Simulation summary

MS-PBEl predicts that ScCu5Sb (space group P4/mmm) has a theoretical VBM–CBM gap of 0.00 eV.

PBEsol predicts that Ca2Zn7Al (space group P-4m2) has a D(E) averaged from about 0.2 eV below to about 0.2 eV above EF of 0.458 states/eV per atom.

r²SCAN predicts that Ti2SiGeO8 (space group I-4m2) (on the lattice of Hf2SiGeO8) has an elastic stiffness c11 of 214.8 GPa, an elastic stiffness c12 of 29.15 GPa, an elastic stiffness c13 of 121.8 GPa, an elastic stiffness c33 of 363.7 GPa and an elastic stiffness c44 of -7.76 GPa.

LDA predicts that NaCaAs (space group F-43m) has an atomic volume of 25.9 Å3/atom.

WC gives Pt2Pd3Cu (space group P4/mmm) a D(E) averaged from about 0.2 eV below to about 0.2 eV above EF of 1.554 states/eV per atom.

PBEsol gives PdNi3GeSi3 (space group R3) (+1% uniaxial strain along [11-20]) a D(E) averaged from about 0.2 eV below to about 0.2 eV above EF of 0.360 states/eV per atom, an elastic strain energy of 0.384 meV/atom and a uniaxial stress σ (positive in tension) of 1.024 GPa.

LDA gives CrCo (space group R-3m) a D(E) averaged from about 0.2 eV below to about 0.2 eV above EF of 1.250 states/eV per atom and a mean magnitude of the group velocity on the Fermi surface of 3.515 10⁵ m/s.

PBEsol gives Cd3Hg2S3Te2 (space group I-4m2) a B0 of 52 GPa.

r2SCAN+rVV10 predicts that SnPbAs2 (space group R3m) (+2.4% shear strain between [11-20] and [1-100]) has a D(E) averaged from about 0.2 eV below to about 0.2 eV above EF of 0.420 states/eV per atom, a mean magnitude of the group velocity on the Fermi surface of 7.860 10⁵ m/s, an elastic strain energy of 1.471 meV/atom and a shear stress of 0.760 GPa.

r²SCAN predicts that Mg2GeSiO6 (space group Cc) has a directional harmonic mean hole mass ⟨1/mh*⟩⁻¹ of 2.364 m_e.

PBEsol+SOC predicts that Bi2FeScO6 (space group P4/mmm) (remark: doubtful) has a D(E) averaged from about 0.2 eV below to about 0.2 eV above EF of 0.524 states/eV per atom and a maximum site-projected spin moment of 1.886 μ_B.

r²SCAN gives Ru4Ag2CuNi5 (space group Cm) (Cm order with 33% unlike pairs) a theoretical VBM–CBM gap of 0.00 eV.